Calculated properties

Compound	Symmetry	Case	Functional	Remark	Result
CaCo5O10	P-1	-	r²SCAN+U	-	density 5.46 g/cm³; energy above competing phases 45 meV/atom
Al2S3	Pnma	-	DFT-r2SCAN	-	volume 20.7 Å³ per atom
LiCuO2	C2/m	temperature: 300	Boltzmann equation in r²SCAN+U	-	mean lattice thermal conductivity at 300 K by the Boltzmann equation in r2SCAN+U 15.52 W/(m K); lattice thermal conductivity in r2SCAN+U at 300 K in the worst direction 5.80 W/(m K); ratio of the lattice thermal conductivity in r2SCAN+U at 300 K in the best direction to that in the worst 5.7; mean width of the phonons, as a share of their frequency, in r2SCAN+U at 300 K 3.6 %; share of the lattice thermal conductivity that is tunnelling between modes at 300 K by the Boltzmann equation in r2SCAN+U 2.00 %
HfTi2O6	P42/mnm	-	DFT-HSE06	without LO-TO splitting	highest zone-center phonon 823 cm⁻¹